Compound & Method & Remark & Result & lab value \\
\hline
C2221 Y3TaO7(010) on C2/c BiVO4(010) & r2SCAN+rVV10 & - & W_sep 1.25 J/m²; shortest interatomic distance across the interface 2.07 Å; dipole potential step across the interface -0.203 eV & - \\
half-Heusler LiZnN(110) on a tetragonal AlInP2(100) [zincblende (110)] substrate, fit 3 & r2SCAN+rVV10 & - & W_sep 1.42 J/m²; shortest interatomic distance across the interface 1.73 Å; dipole potential step across the interface -1.77 eV & - \\
orthorhombic YF3(101) on a rhombohedral CdCl2(0001) substrate & r2SCAN+rVV10 & - & W_sep 0.249 J/m²; shortest interatomic distance across the interface 2.89 Å; dipole potential step across the interface 0.297 eV & - \\
film of trigonal Pr2O3(01-11) on chalcopyrite AgGaTe2(110) & r2SCAN+rVV10 with HSE06 band edges & 4f levels left out & valence-band edge of the film above that of the substrate -2.32 eV; conduction-band edge of the film above that of the substrate 1.81 eV & - \\
F-43m CuCl(110) on P42/mnm TiO2(110) & r2SCAN+rVV10 with HSE06 band edges & - & valence-band edge of the film above that of the substrate 1.86 eV; conduction-band edge of the film above that of the substrate 0.849 eV & - \\
film of half-Heusler NbFeSb(100) on orthorhombic Rh2S3(100) & r2SCAN+rVV10 with HSE06 band edges & - & valence-band edge of the film above that of the substrate -0.176 eV; conduction-band edge of the film above that of the substrate -0.0651 eV & - \\
tetragonal MoO2(100) on a monoclinic MgV2O6(001) substrate, fit 2 & r2SCAN+rVV10 & this method failed a lab check: work of separation & W_sep 0.598 J/m² & - \\
film of cuprite Cu2O(110) on hexagonal BN(0001) & r2SCAN+rVV10 with HSE06 band edges & - & valence-band edge of the film above that of the substrate 2.67 eV; conduction-band edge of the film above that of the substrate -0.899 eV & - \\
Im-3m Nb(100) on Pmc21 AlGaN2(010) [wurtzite (10-10)] & r2SCAN+rVV10 & this method failed a lab check: work of separation & W_sep 3.05 J/m² & - \\
hexagonal Nb2AlC(10-10) on a cubic YNiBi(110) substrate & r2SCAN+rVV10 & - & shortest interatomic distance across the interface 2.55 Å; dipole potential step across the interface 0.472 eV & - \\
Im-3m Fe(110) on Pmc21 ScAlN2(110) [wurtzite (10-10)] & r2SCAN+rVV10 & - & shortest interatomic distance across the interface 1.95 Å; dipole potential step across the interface 2.30 eV & - \\
P63/mcm Ta5N6(0001) on R-3 Te4O9(0001) & r2SCAN+rVV10 with HSE06 band edges & this method failed a lab check: a barrier's change between two metals on one substrate & n-type Schottky barrier 0.405 eV; p-type Schottky barrier 3.22 eV & - \\
cubic Sc2O3(110) on a cubic Na2Se(110) substrate & r2SCAN+rVV10 & - & W_sep 1.02 J/m²; shortest interatomic distance across the interface 2.30 Å; dipole potential step across the interface -0.506 eV & - \\
fcc Au(111)/trigonal HfSe2(0001) contact & r2SCAN+rVV10 with HSE06 band edges & this method failed a lab check: a barrier's change between two metals on one substrate & n-type Schottky barrier 0.205 eV; p-type Schottky barrier 0.794 eV & - \\
fcc Al(110)/cubic AlAs(110) contact & r2SCAN+rVV10 with HSE06 band edges & this method failed a lab check: a barrier's change between two metals on one substrate & n-type Schottky barrier 0.924 eV; p-type Schottky barrier 1.06 eV & Al on AlAs: Schottky barrier for electrons = 0.85 eV (film, (100) face, n-type, MBE-grown (3x2) starting surface, I-V), Schottky barrier for holes = 1.4 eV \\
tetragonal ZrSiSe(001) on a tetragonal Cu2CdSiTe4(110) substrate & r2SCAN+rVV10 & - & shortest interatomic distance across the interface 2.35 Å; dipole potential step across the interface -0.0434 eV & - \\
monoclinic CuAl(001) on a hexagonal SrAgP(10-10) substrate & r2SCAN+rVV10 & this method failed a lab check: work of separation & W_sep 1.67 J/m² & - \\
R-3c Al2O3(0001) on Imm2 SrSi6N8(010) & r2SCAN+rVV10 with HSE06 band edges & - & valence-band edge of the film above that of the substrate -1.29 eV; conduction-band edge of the film above that of the substrate 2.47 eV & - \\
film of rhombohedral YOF(0001) on rhombohedral SnSb2Te4(0001) & r2SCAN+rVV10 with HSE06 band edges & - & valence-band edge of the film above that of the substrate -2.74 eV; conduction-band edge of the film above that of the substrate 3.70 eV & - \\
film of orthorhombic MoO3(100) on rock-salt KH(110) & r2SCAN+rVV10 with HSE06 band edges & - & valence-band edge of the film above that of the substrate -2.68 eV; conduction-band edge of the film above that of the substrate -3.98 eV & - \\
Al3Hf gate electrode on Al2O3 & DFT (r2SCAN) & a learned potential made the glass; this method failed a lab check: effective work function on HfO₂ & effective work function (EWF) 3.64 eV & - \\
film of monoclinic As2Te3(100) on cubic PbS(100) & r2SCAN+rVV10 with HSE06 band edges & - & valence-band edge of the film above that of the substrate -0.406 eV; conduction-band edge of the film above that of the substrate -0.185 eV & - \\
cubic ScPtSb(110) on a TiO2(110) (P42/mnm) substrate & r2SCAN+rVV10 & - & W_sep 1.60 J/m²; shortest interatomic distance across the interface 1.96 Å; dipole potential step across the interface -0.792 eV & - \\
B20 PdGa(110) on a tetragonal Ga2AsP(100) [zincblende (110)] substrate & r2SCAN+rVV10 & this method failed a lab check: work of separation & W_sep 1.47 J/m² & - \\
Tl/ZnTe(110) interface & DFT (r2SCAN) & - & interface energy 0.188 J/m² & - \\
orthorhombic K2PtS2(011) on a cubic ZnS(110) substrate & r2SCAN+rVV10 & - & W_sep 0.351 J/m²; shortest interatomic distance across the interface 2.43 Å; dipole potential step across the interface -1.82 eV & - \\
junction between InP0.625As0.375 and Cd0.6875Zn0.3125Se, pseudomorphic on InP(110) & HSE06 with spin–orbit coupling & this method failed a lab check: barrier for electrons & conduction-band edge of the second layer above that of the first layer -0.0191 eV & - \\
Bi(01-12)/arsenene monolayer contact & r2SCAN+rVV10 & - & unrelaxed W_sep 0.338 J/m²; interface distance d 3.35 Å; work function Φ of the contact 4.14 eV; VL shift on addition of the two-dimensional layer 0.156 eV & - \\
P21/c ZrO2(11-1) on Pmn21 Ag3PS4(100) & r2SCAN+rVV10 & - & W_sep 0.687 J/m²; shortest interatomic distance across the interface 2.17 Å; dipole potential step across the interface 0.533 eV & - \\
film of orthorhombic Si2N2O(110) on rhombohedral InGaZnO4(11-20) & r2SCAN+rVV10 with HSE06 band edges & - & valence-band edge of the film above that of the substrate 0.808 eV; conduction-band edge of the film above that of the substrate 4.47 eV & - \\
trigonal BaSb2O6(10-11) on an orthorhombic BiVO4(010) substrate & r2SCAN+rVV10 & - & W_sep 0.905 J/m²; shortest interatomic distance across the interface 2.04 Å; dipole potential step across the interface -0.480 eV & - \\
orthorhombic TiGe2(010)/tetragonal FeGa3(111) contact, fit 2 & r2SCAN+rVV10 with HSE06 band edges & this method failed a lab check: a barrier's change between two metals on one substrate & n-type Schottky barrier 0.383 eV; p-type Schottky barrier 0.538 eV & - \\